cubic Ca(100) on top of layered hexagonal MgMoN2(10-10), lattice match 2 by r²SCAN+rVV10 -> shortest distance across 2.35 Å, interface dipole -0.581 eV
P-6m2 NbN(10-10) on Fm-3m Cs2ZrCl6(100) by r²SCAN+rVV10 -> shortest distance across 3.17 Å, interface dipole 0.299 eV
Im-3m Mo(110) on Pnma LaBO3(100) by r²SCAN+rVV10 -> shortest distance across 2.15 Å, interface dipole 1.83 eV
fcc Cu(100) on top of orthorhombic Ca2Sn(100), lattice match 4 by r²SCAN+rVV10 -> shortest distance across 2.57 Å, interface dipole 2.45 eV